Calculated properties

We ran MS-B86bl on Mg2Zn3CdSe4Te2 [P1] (remark: doubtful: it includes the strain energy of another functional's geometry) and found that its formation energy is -0.75 eV per atom. We ran DFT (r2SCAN) on LaCoH6 [R-3m] and found that its static k value is 25.3. We ran DFT-PBEsol on MoW2N6 [C222] and found that its calculated lowest direct bandgap is 0.833 eV. We ran hybrid DFT (HSE06) on NbNiCuAl [F-43m] and found that its formation energy is -0.29 eV per atom. We ran vdW-DF on Mn5Os [Cmmm] (remark: doubtful: the run may have ended in a false, metastable or unconverged electronic or spin state) and found that its total magnetic moment per atom is 0.00 Bohr magnetons per atom. We ran hybrid DFT (HSE06) on Al7As2Sb5 [R3m] (uniaxially strained by -2% along [11-20]) and found that its a is 4.266 Å, its cell parameter along the c axis is 73.44 Å, its crystal density is 4.134 g cm⁻³, its average nearest-neighbor distance is 2.567 Å, its smallest first-neighbour distance of arsenic is 2.469 Å and its first-shell As bond distance (max.) is 2.570 Å. When Zr2TiSe3Te3 [P3m1] is calculated with hybrid DFT (HSE06) (remark: doubtful: it includes the strain energy of another functional's geometry), the formation energy is -1.22 eV per atom. When Na2HgSe2 [I4/mmm] is calculated with N12, the average volume per atom is 29.5 Å³/atom.